Calculations on fluorine in an interstitial position (Fᵢ) in hexagonal NTa (space group P6̄2m) (energetically preferred site, F with 4 Ta and 6 N neighbors, HF as the F source, H₂ released) with RPBE on rescaled r²SCAN geometries (remark: not checked against measurements) yield a solution energy without ZPE correction of 2.33 eV and a solution energy with zero-point vibrational energy (ZPVE) evaluated at the r2SCAN level of 2.32 eV. With optB86b-vdW on r²SCAN geometries, we obtain for W on Zr's site in ZrN (space group Fm-3m) (remark: not checked against measurements) a W impurity formation energy, referenced to bulk W and bulk Zr of 3.81 eV. With RPBE on rescaled r²SCAN geometries, we obtain for oxygen in an interstitial position (Oᵢ) in hexagonal CW (space group P6̄m2) (O absorbed from O₂ gas into its preferred site, coordinated to 3 W and 6 C) (remark: not checked against measurements) a solution energy without ZPE correction of 2.49 eV and a solution energy with zero-point vibrational energy (ZPVE) evaluated at the r2SCAN level of 2.58 eV. Calculations on a ruthenium-for-zirconium substitution (RuZr) in cubic CZr (space group Fm3̄m) with r2SCAN meta-GGA (remark: not checked against measurements) yield a Ru impurity formation energy, referenced to bulk Ru and bulk Zr of 4.39 eV. Calculations on one Ar atom in Ta₂O₅ in the amorphous state (site of lowest insertion energy in one supercell, nearest atom of the unperturbed glass 2.82 Å from its center, tightest contact Ar–O 2.92 Å) with PBE0-D3(BJ) on r²SCAN+rVV10 geometries (remark: not checked against measurements; a learned potential made the glass) yield an insertion energy (from the gas phase, negative when bound) of 0.04 eV. With HSE06 on r²SCAN geometries, we obtain for one extra Ru atom in a BPSG network with three B and two P to every 14 Si (net charge 0, mean of per-cell minimum-energy sites) (remark: not checked against measurements; the glass is a bond-switching model) a solution energy relative to a free Ru atom of -1.52 eV. With RPBE on rescaled r²SCAN geometries, we obtain for F trapped at a vacancy in Ta (space group Im-3m) (F next to 5 Ta, including the vacancy's formation, F taken from F2 gas) (remark: not checked against measurements) a solution energy without ZPE correction of -0.08 eV and a solution energy with zero-point vibrational energy (ZPVE) evaluated at the r2SCAN level of -0.06 eV. With r2SCAN meta-GGA, we obtain for a lithium-for-silicon substitution (LiSi) in tetragonal Si₂W (space group I4/mmm) (remark: not checked against measurements; may not be converged with the cell's size) a Li impurity formation energy, referenced to bulk Li and bulk Si of 0.69 eV. With r2SCAN meta-GGA, we obtain for an added Pt atom in a-TaN (starting positions at the largest voids, after relaxation, mean over sites) (remark: not checked against measurements; a learned potential made the glass) an E_sol (ref. bulk Pt) of 0.58 eV. With r²SCAN+rVV10, we obtain for one NO molecule in organosilica glass (SiCOH) with Si:CH3 = 3:2 (model composition Si₂₇C₁₈O₄₅H₅₄) (site of lowest insertion energy in one supercell, nearest atom of the unperturbed glass 2.71 Å from its center, tightest contact O–H 2.61 Å) (remark: not checked against measurements; the glass is a bond-switching model; the search can miss sites where the gas takes an electron or reacts) an insertion energy (from the gas phase, negative when bound) of -0.31 eV and a ZPE correction to the solution energy of 0.03 eV. Calculations on one Ne atom in Si₄O₅N₂ in the amorphous state (site of lowest insertion energy in one supercell, nearest atom of the unperturbed glass 2.79 Å from its center, tightest contact Ne–O 2.82 Å) with rev-vdW-DF2 on r²SCAN+rVV10 geometries (remark: not checked against measurements; a learned potential made the glass) yield an insertion energy (from the gas phase, negative when bound) of -0.05 eV. With optB86b-vdW on r²SCAN geometries, we obtain for a tungsten-for-titanium substitution (WTi) in tetragonal Al₃Ti (space group I4/mmm) (chemical potentials bounded by the elemental phases or spontaneous vacancy formation, competing compounds not considered) (remark: not checked against measurements) a W impurity formation energy in the Ti-rich limit, referenced to bulk W of 0.73 eV and a W impurity formation energy in the Al-rich limit, referenced to bulk W of -0.88 eV. Calculations on a tungsten-for-aluminum substitution (WAl) in cubic AlNi (space group Pm3̄m) (chemical potentials bounded by the elemental phases or spontaneous vacancy formation, competing compounds not considered) with optB86b-vdW on r²SCAN geometries (remark: not checked against measurements) yield a W impurity formation energy in the Ni-rich limit, referenced to bulk W of 1.02 eV and a W impurity formation energy in the Al-rich limit, referenced to bulk W of 2.08 eV. Calculations on a magnesium-for-silicon substitution (MgSi) in orthorhombic Si₂Ti (space group Fddd) (chemical potentials bounded by the elemental phases or spontaneous vacancy formation, competing compounds not considered) with r2SCAN meta-GGA (remark: not checked against measurements) yield a Mg impurity formation energy in the Ti-rich limit, referenced to bulk Mg of 0.81 eV and a Mg impurity formation energy in the Si-rich limit, referenced to bulk Mg of 1.60 eV. With RPBE on r²SCAN geometries, we obtain for a germanium-for-aluminum substitution (GeAl) in cubic Al₃Sc (space group Pm3̄m) (remark: not checked against measurements) a Ge impurity formation energy, referenced to bulk Ge and bulk Al of 0.29 eV. With HSE06 on r²SCAN geometries, we obtain for interstitial Cu in a-C:H (36 at.% H) (charge state q = +1, electron chemical potential at midgap, average over the cells' most stable sites) (remark: not checked against measurements; the glass is a bond-switching model; the glass settled further in some cells) a solution energy relative to a free Cu atom of -1.03 eV.